Q: What does r2SCAN give for Ti at the hcp Ru Σ7(0001) twist boundary (substituting for Ru, 2.26 solute atoms per nm²) (remark: the solute changed the boundary's structure)?
A: The smallest distance between an titanium atom and any ruthenium atom is 2.49 angstrom, the Bader charge q<sub>B</sub> of the Ti impurity is 1.45 e and the segregation-induced normal expansion of the grain boundary, relative to the undecorated boundary is 0.04 angstrom.